Calculated properties

Sc5SiS4 in I4/m, #87, (110) surface plane, 17.5 Å thick film; HSE (remark: doubtful: it includes the strain energy of another functional's geometry); surface energy 0.84 J/m²
Ti3TaCoAl5 in P4mm, #99, (110) surface plane, 7.9 Å thick film; r²SCAN+rVV10 (remark: doubtful: it includes the strain energy of another functional's geometry); surface energy 2.08 J/m²
InGa2P2Sb in Imm2, (010) surface, 10.3 Å film; optB88-vdW (remark: doubtful: it includes the strain energy of another functional's geometry); surface energy 0.69 J/m²
MgCuAs in P3m1, #156, (11-20) surface plane, 4.1 Å thick film; HSE03 (remark: doubtful: it includes the strain energy of another functional's geometry); surface energy 0.71 J/m²